BaC6Te (R3c) / r2SCAN / E_form 1.01 eV per atom
Zn₃P₄S (010) (Pna2₁) / r2SCAN / specific surface energy 0.40 J/m2